DFT results

* Nb7BaO9 in No. 123: r2SCAN E_form -2.52 eV atom⁻¹
* Sn(OH)Cl in C2/m: r²SCAN+rVV10 E_form -1.22 eV atom⁻¹
* Sc2TcZn in Fm-3m: r2SCAN E_form -0.31 eV atom⁻¹
* ordered Rb0.5Na0.5As in No. 20: r²SCAN+rVV10 E_form -0.54 eV atom⁻¹
* ZrSn2F8 in C2/m: r²SCAN+rVV10 E_form -3.15 eV atom⁻¹
* HgPO3Br in No. 4: r²SCAN+rVV10 E_form -1.57 eV atom⁻¹
* ZrAl2Te4Cl2 in No. 164: r²SCAN+D4 E_form -1.08 eV atom⁻¹
* SnCa2Sr3S6 in No. 1: r2SCAN E_form -2.10 eV atom⁻¹
* GaSiSe3 in No. 148: HSE06+D3 E_form -0.54 eV atom⁻¹
* Sn2Tl2S3 in No. 15: r2SCAN E_form -0.48 eV atom⁻¹
* SnNiCoSb in No. 156: r2SCAN E_form -0.10 eV atom⁻¹
* Pt4Tc3B2 in No. 166: PBEsol E_form -0.23 eV atom⁻¹
* TiPN3 in Cc: r2SCAN E_form -0.97 eV atom⁻¹
* K2Tl2V2O7 in P-3m1: r2SCAN E_form -2.19 eV atom⁻¹
* MgCdAs in F-43m: PBEsol E_form -0.12 eV atom⁻¹
* Ta3TeSe5 in P3m1: r2SCAN E_form -0.81 eV atom⁻¹
* LaSrBr5 in No. 176: r2SCAN E_form -2.34 eV atom⁻¹
* LiCa2AlH2 in P-4m2: r2SCAN E_form -0.30 eV atom⁻¹
* RhRb3H6 in No. 225: r2SCAN E_form -0.39 eV atom⁻¹
* SnCd2Rh3 in No. 164: PBEsol E_form -0.32 eV atom⁻¹
* Pd2MgPr in No. 123: r2SCAN E_form -0.68 eV atom⁻¹
* bismuth(I) bromide in No. 194: r²SCAN+rVV10 E_form -0.26 eV atom⁻¹
* Th3Be2Si2O4 in No. 139: r2SCAN E_form -2.43 eV atom⁻¹
* PdCuRb2Cl5 in No. 123: HSE06 E_form -1.33 eV atom⁻¹